First-principles data

crystal & space group & method & shear modulus μ [GPa] & tensile modulus [GPa] \\
\hline
InGaAl2N4 & No. 121 & DFT (r2SCAN) & 101 & 258 \\
ErCuGe & No. 186 & DFT (r2SCAN) & 63 & 157 \\
ZnSi3C2N2 & No. 115 & DFT (r2SCAN) & 157 & 381 \\
Li2CdSnS4 & No. 31 & DFT (r2SCAN) & 16 & 43 \\